Computed values

According to GGA-PBE, PdNi (#166) has a density of states within about 0.2 eV of the Fermi level of 1.625 states/eV per atom, a mean Fermi velocity of 2.797 10⁵ m/s, a spin polarisation near the Fermi level of -77.76 % and a largest spin moment on one atom of 0.803 μB.
At the PET-OMat-S (machine-learned potential) level, hafnium zirconium tin oxide (HfZrSnO₆) (P3m1) (external pressure of 2.5 GPa) shows a volume of 11.0 Å³ per atom.
According to GGA-PBEsol, NiMn (#123) (ε_[001] = -1.5%, uniaxial) has a mean transverse strain of 0.639 %.
At the MACE-MPA-0 (machine-learned potential) level, lonsdaleite silicon shows an elastic constant C44 of 43.54 GPa.
According to GGA-PBEsol, Cd<sub>4</sub>AgGaO<sub>6</sub> (#10) has a density of 8.033 g/cm³, a mean distance to the nearest neighbour of 2.198 Å, a lattice constant a of 5.854 Å, a lattice constant b of 3.246 Å, a lattice constant c of 7.871 Å and a β of the conventional cell of 91.52 °.
At the PET-OMat-S (machine-learned potential) level, Au3AgIn (P3m1) (+1% biaxial strain in the (0001) plane) shows a volume of 21.2 Å³ per atom.
According to LAK, KMgP (#129) has a volume of 24.6 Å³ per atom.
At the GGA-PBE level, a freestanding sheet of bismuth telluride (remark: without LO-TO splitting) shows a highest zone-center phonon frequency of 142 cm⁻¹.
At the r²SCAN level, CuAlC<sub>2</sub>O<sub>6</sub> (#148) shows a bulk modulus of 110 GPa.
At the LDA level, La2YLuO6 (P3m1) shows a mean electron effective mass of 1.30 electron masses.
According to PW91, Ag12Sn3Sb (Pmm2) (+1.5% uniaxial strain along [100]) has a density of states within about 0.4 eV of the Fermi level of 0.258 states/eV per atom.
At the TPSS level, YLuSi2O7 (C2) (+1.6% uniaxial strain along [001]) shows a computed band gap of 5.11 eV.
At the RPBE level, B2 FeTi shows a density of states within about 0.2 eV of the Fermi level of 0.267 states/eV per atom and a mean Fermi velocity of 4.943 10⁵ m/s.
According to r²SCAN, InGaN2 (P-6m2) has a volume of 13.2 Å³ per atom.
At the r2SCAN+rVV10 level, Rb<sub>2</sub>PtC<sub>2</sub> (#164) (remark: doubtful) shows a hole mass (harmonic mean over directions) of 0.405 m_e.
According to GGA-PBEsol, HfVS4 (I-4m2) (at 5 GPa) has a density of states within about 0.2 eV of the Fermi level of 0.480 states/eV per atom, a spin polarisation near the Fermi level of 19.84 % and a largest spin moment on one atom of 0.424 μB.
At the GGA-PBE level, CaMn<sub>2</sub>O<sub>4</sub> (#15) shows a net magnetic moment of 0.00 μB per atom.
At the GGA-PBE level, LiBaB<sub>3</sub>S<sub>6</sub> (#9) (+3% (001) biaxial strain, out-of-plane dimension fixed) shows a mean distance to the nearest neighbour of 2.006 Å, a shortest distance from B to its first shell of neighbours of 1.788 Å and a longest distance from B to its first shell of neighbours of 1.841 Å.
According to GGA-PBE, barium monosilicide (#63) (at a pressure of 1.5 GPa) has a lowest optical phonon at the zone centre (negative if imaginary) of 75.44 cm⁻¹.
At the PBE+D3(BJ) level, ZnSiN2 (R3m) (at 10 GPa) shows a hole mass (harmonic mean over directions) of 0.666 m_e.
According to GGA-PBE, Pd<sub>3</sub>AuInSn (#156) has a density of states within about 0.2 eV of the Fermi level of 0.415 states/eV per atom, a Drude plasma energy (mean over directions) of 6.498 eV, a Drude plasma energy (in the basal plane) of 6.816 eV, a Drude plasma energy (along c) of 5.811 eV, a resistivity times mean free path, ρλ (mean over directions) of 9.756 10⁻¹⁶ Ω m² and a resistivity times mean free path, ρλ (in the basal plane) of 9.122 10⁻¹⁶ Ω m².
According to LDA, hexagonal-diamond germanium (under biaxial strain of -2.4% in the (0001) plane) has an energy relative to the unstrained cell of 15.45 meV/atom and a mean in-plane stress, positive in tension of -4.980 GPa.
At the GFN1-xTB (tight binding) level, InAsAl2P4 (P3m1) shows a shear modulus (Hill average) of 18.84 GPa, a Young's modulus (Hill average) of 51.71 GPa, an elastic constant C11 of 98.65 GPa, an elastic constant C12 of 82.92 GPa, an elastic constant C13 of 33.27 GPa and an elastic constant C33 of 114.2 GPa.
At the GGA-PBE level, Ta<sub>3</sub>MoVC<sub>5</sub> (#160) shows a formation energy of -0.45 eV per atom.